1. Ba2SrO3 (space group Cmcm): r2SCAN meta-GGA lowest ω_opt(Γ) (< 0 if imaginary) 85.81 cm⁻¹, relative permittivity ε_r (electronic contribution, averaged over directions) 4.038, long-wavelength index of refraction (isotropic average) 2.009